Calculated properties

## low quartz (silica), Ir_Si defect, net magnetization 3 μB (q = 0), 2 μB (q = -1), metastable geometry for q = -1
r²SCAN results
remark: such energies were too low in their lab check
vertical optical emission energy, conduction band to defect, charge 0 before capture: 1.92 eV
vertical electron photoionization energy of the defect in charge state -1: 3.94 eV
vertical photoluminescence energy for hole capture at charge -1: 2.67 eV
optical ionization energy (vertical) for hole detrapping from charge 0: 4.69 eV

## W(110) (clean surface), reaction [C2H5S]* + HfCl4 → Cl* + [C2H5S]HfCl3 at a full inhibitor layer of ethanethiol (bound by EtSH → C2H5S* + ½ H2; 6.1 per nm²), 1.48 nm² supercell, gas pressure 10 Pa
transition-state theory on r²SCAN+rVV10 results
remark: not checked against measurements; from a constrained structure, not a true saddle; the separated products may be too high; the top may be a constrained point on the way into the layer; with estimated vibrations
log10 of the net rate per site in s⁻¹ at 150 °C, for this reaction in the absence of competing ones: -18.6
log10 of the net rate per site in s⁻¹ at 250 °C, for this reaction in the absence of competing ones: -15.3
log10 of the net rate per site in s⁻¹ at 350 °C, for this reaction in the absence of competing ones: -13.0

## aqueous conversion of [Cd(H3SiO4)(H2O)5]⁺ (octahedral, singlet, ligand bound by 1 O, protonated at O ×3) to [Cd(H3SiO4)(H2O)4]⁺ (trigonal bipyramidal, singlet, ligand bound by 1 O, protonated at O ×3), balanced by liquid water; ligand, in any protonation state: silicate
LC-ωPBE-D3(BJ)/SMD//B3LYP-D4 with no outer waters results
remark: not checked against measurements
standard free energy change ΔG° at 25 °C: 3.2 kJ mol⁻¹

## the reaction TaNI4* → TaNI3* + I* on N-terminated ε-TaN(10-11)
optB88-vdW//rev-vdW-DF2 results
remark: this method puts whole depositions too far uphill
reaction energy relative to isolated adsorbed species, without coadsorbate interactions: -1.19 eV

## amorphous In-Ga-Zn oxide (In:Ga:Zn = 2:1:3), interstitial H (charge 0; as H on metal; nearest metals Zn at 1.6 Å, Zn at 1.7 Å, Zn at 1.9 Å, Zn at 3.2 Å and Zn at 3.2 Å)
HSE06 on r²SCAN geometries results
remark: not checked against measurements; a learned potential made the glass; the structure isn't a minimum in HSE06; this form is never the stable one in HSE06
standard deviation of the complete electron paramagnetic resonance line shape from hyperfine coupling to indium, gallium and hydrogen nuclei: 14.9 mT
RMS field spread σ_B of the whole In, Ga and H EPR hyperfine pattern about its center of gravity (largest single-nucleus contribution excluded): 10.9 mT
normalized participation ratio of the spin density (~160-atom cell): 0.055

## ferroelectric o-phase (Pca21) ZrO2 (001) layer between two grounded Ru (0001) contacts, 8 cation planes thick, hcp Ru strained to fit the film, abrupt single-domain model, polarization counted from cubic fluorite, planes counted from the interface that the polarization points away from
r²SCAN+rVV10 results
remark: not checked against measurements; the electrode is strained by up to 5.5%
out-of-plane polar shift between the cation and anion sublattices at cation layer 2: 0.30 Å
out-of-plane polar shift between the cation and anion sublattices at cation layer 3: 0.31 Å
out-of-plane polar shift between the cation and anion sublattices at cation layer 4: 0.31 Å
out-of-plane polar shift between the cation and anion sublattices at cation layer 5: 0.32 Å
out-of-plane polar shift between the cation and anion sublattices at cation layer 6: 0.32 Å
out-of-plane polar shift between the cation and anion sublattices at cation layer 7: 0.34 Å

## H-passivated Si(110), reaction SnCl4(g) + H* → SnCl3* + HCl(g) (exchange with a surface group; the two bonds swap partners) at a surface Si atom, 1.25 nm² supercell
r²SCAN+rVV10 results
remark: not checked against measurements
activation energy with respect to the adsorbed reactant: 1.81 eV
E_TS − E(separated reactants): 1.49 eV
reverse activation barrier measured from the adsorbed final state: 1.79 eV
maximum uphill energy along the full pathway through desorption, from any state to any later one: 1.81 eV

## gas-phase abstraction Ru(dmbd)(CO)3 + H → Ru(CH3C(CH2)C(CH2)CH2)(CO)3 + H2, dmbd: 2,3-dimethylbutadiene
ωB97X-D3(BJ) results
activation entropy ΔS‡ at 298 K and 1 bar for the doublet pathway from isolated reactants: -95.8 J/(mol K)
zero-point energy of the doublet transition state relative to the separated reactants: -6.4 kJ mol⁻¹

## reaction of adsorbed MoNCl3 with adsorbed H to produce adsorbed MoNCl2 and HCl on the Mo/N-terminated (001) surface of β-Mo2N
r²SCAN+rVV10//rev-vdW-DF2 results
remark: the same calculation in rev-vdW-DF2 missed its lab check; the program warned about an electronic state; only an estimate, as no saddle converged
activation energy relative to the separately adsorbed reactants: 2.37 eV

## amorphous Si3N4 with 4.3 F and 4.3 NH per nm², etch step (*N)2SiF2 + CF4(g) → (*N)SiF3 + *N(CF3) (CF4 breaking the Si-N back bond; once the site has reacted with 1 HF), at the Si that starts bonded to F at 1.58, F at 1.58, N at 1.72 and N at 1.74 Å, whose 1.72 Å bond breaks, 1.16 nm² cell
r²SCAN+rVV10 results
remark: its edge-sharing tetrahedra may be unusually reactive; one patch of a glass that a learned potential made; one site of one small amorphous model; the surface is metastable, as it has a lower form
vibrational zero-point correction to the product energy with respect to the infinitely separated reactants: 0.03 eV

## V_O defect in amorphous InGaZnO4 with a low density of 5.24 g/cm³, 168-atom model no. 2
HSE06 (relaxed in HSE06) + transition-state theory with r²SCAN prefactors results
remark: a learned potential made the glass; not checked against measurements
log10 D_eff [cm²/s] (T = 100 °C, E_F = CBM, trapping at q = 0): -26.3
log10 D_eff [cm²/s] (T = 200 °C, E_F = CBM, trapping at q = 0): -21.1
log10 D_eff [cm²/s] (T = 300 °C, E_F = CBM, trapping at q = 0): -17.8
log10 D_eff [cm²/s] (T = 400 °C, E_F = CBM, trapping at q = 0): -15.4

## Mo/Si-terminated A15 Mo3Si(100) roughened by 0.5 monolayer of its own atoms on random lattice sites, mean of 2 samples, 95 Å² surface cell
LAK + Boltzmann transport results
remark: the same calculation in r2SCAN missed its lab check on pure metals
non-specularity 1 − p of electron scattering (0 if specular): 0.823
resistivity increase due to surface scattering times film thickness, per surface, for thick films, averaged over the direction of current flow: 16.57 μΩ cm nm
(ρ − ρ_bulk)·t per surface of a thick film (current along the lower-ρ of two perpendicular surface axes): 16.01 μΩ cm nm
thick-film (ρ − ρ_bulk)·d per surface for current along the more resistive of two perpendicular in-plane axes: 17.14 μΩ cm nm

## MoP (space group P-6m2), free-standing 3.98 nm thick (0001) film, 25 atomic layers, both faces Mo-terminated
r²SCAN results
optimized spacing between layers 1 and 2, counted from the top surface: 1.393 Å
optimized spacing between layers 2 and 3, counted from the top surface: 1.686 Å
optimized spacing between layers 3 and 4, counted from the top surface: 1.575 Å

## T-phase (P4mm) PbTiO3 (001) layer between two grounded Pt (001) contacts, 17 cation planes thick, ending in PbO, fcc Pt strained to fit the film, single domain, with Ba in place of all the outermost cations at its top interface, at the top electrode
TASK on r²SCAN+rVV10 geometries results
remark: the same calculation in r2SCAN+rVV10 missed its lab check; carriers spilled into the film in r2SCAN+rVV10, so barriers and fields reflect a pinned band edge, not the interface; an interface reacted; includes any change in the interface's bonding
ferroelectric modulation of the electron barrier height (polarisation away from minus towards the electrode): 1.88 eV

## step in which adsorbed MoOCl3 and adsorbed Al react to give adsorbed MoOCl2 and adsorbed AlCl on Mo(110)
optB88-vdW//rev-vdW-DF2 results
remark: the same calculation in rev-vdW-DF2 missed its lab check; the saddle is mainly another motion than the bond's breaking; further bonds break past the saddle
activation energy relative to the separately adsorbed reactants: 0.47 eV

## Al2O3-covered GaN(0001), Ga atom (bonded to 1 H at 1.54 Å and 3 N at 1.96 to 1.97 Å; 0.9 Å into the GaN from the interface at the Ga face (0001) of GaN) in a stack
PBEsol ΔSCF on HSE06 geometries results
remark: atoms' shifts narrowly missed their lab check; one small model of the interface; the glass has partly ordered
Ga 2p core-level shift with respect to the mean binding energy in the GaN interior: -0.29 eV
Ga 2p XPS shift (initial-state part, referenced to the average peak position inside the GaN): -0.27 eV
ΔBE(Ga 2p) from final-state screening (vs. GaN interior average): -0.02 eV